{"compound": "intermetallic Ba2Y2Li3Ag", "space_group": "I4mm", "method": "r2SCAN+SOC", "volume per atom [Å^3/atom]": 31}
{"compound": "lanthanum indium telluride LaInTe2", "space_group": "R3m", "system": "-2% uniaxial strain along [11-20]", "method": "r²SCAN", "E(ε) − E(0) [meV atom⁻¹]": 1.562, "uniaxial tensile stress (negative in compression) [GPa]": -0.665}